## W2IrPt (#47)
PBEsol results
atomic volume: 14.9 A^3/atom

## Au2B (#194)
HSE06 results
compression modulus: 157 GPa